When Cs$_{2}$YScTe$_{4}$ in No. 164 is calculated with HSE, the C$_{33}$ is 56.82 GPa, the C$_{44}$ is 18.12 GPa, the Poisson's ratio (Voigt–Reuss–Hill average) is 0.254, the longitudinal sound speed in the polycrystalline material is 3.232 km/s, the transverse acoustic velocity v$_{T}$ in polycrystalline form is 1.856 km/s and the θ$_{D}$^el is 183.0 K. We ran GGA-PBEsol on VSi$_{2}$ in No. 225 and found that its magnetic moment per atom is 0.43 Bohr magnetons per atom. When stannite Cu$_{2}$HgSiTe$_{4}$ in No. 121 (at 2 GPa) is calculated with r²SCAN, the calculated bandgap energy is 0.34 eV. When Ag$_{5}$PdAl in No. 1 (at 16 GPa) is calculated with GGA-PBEsol, the D(E) averaged from about 0.2 eV below to about 0.2 eV above E$_{F}$ is 0.284 states/eV per atom. When Ru$_{5}$InAl$_{4}$ in No. 123 is calculated with r²SCAN (remark: doubtful: it includes the strain energy of another functional's geometry), the formation energy from the elements is -0.55 eV per atom. When Sc$_{3}$Pt in No. 63 is calculated with AM05, the D(E) averaged from about 0.2 eV below to about 0.2 eV above E$_{F}$ is 1.532 states/eV per atom. We ran MACE-MPA-0 (machine-learned potential) on Lu$_{3}$ScGe$_{4}$ in No. 8 (+1% biaxial strain in the (010) plane) and found that its E$_{strain}$ is 2.061 meV per atom and its avg. in-plane stress (+ = tension) is 1.531 GPa. When SnPt$_{2}$S$_{3}$Se$_{3}$ in No. 156 is calculated with LDA, the electron effective mass m* is 0.48 m_0. When Rb$_{2}$CoF$_{6}$ in No. 225 (-3.6% uniaxial strain along [001]) is calculated with HSE, the magnetic moment per atom is 0.11 Bohr magnetons per atom. We ran HSE on BeZnSi$_{2}$As$_{4}$ in No. 121 and found that its calculated direct band gap is 1.383 eV and its 50th-percentile optical transition energy is 4.996 eV. When KFeSe2 in C2/c (-1.5% biaxial strain in the (001) plane) is calculated with GGA-PBEsol, the volume per atom is 25.0 Å^3/atom. We ran GGA-PBEsol on Sc2OsPd in P4/mmm and found that its C$_{33}$ is 215.5 GPa, its C$_{44}$ is 63.89 GPa, its Poisson's ratio (Voigt–Reuss–Hill average) is 0.306, its longitudinal sound speed in the polycrystalline material is 4.967 km/s, its transverse acoustic velocity v$_{T}$ in polycrystalline form is 2.627 km/s and its θ$_{D}$^el is 342.5 K.